According to LAK on r²SCAN geometries, an O atom (bonded to 1 In, 1 Ga and 1 Zn; 2.42 Å from the defect) at an O vacancy (charge 0; the missing O was bonded to 2 Ga and 1 Zn; nearest metals Ga at 1.3 Å, Zn at 1.9 Å, Ga at 2.5 Å, Ga at 3.1 Å and Zn at 3.4 Å) in amorphous InGaZnO4 (remark: such values missed their lab check; a learned potential made the glass) has a ¹⁷O QCC (C_Q) of 4.38 MHz.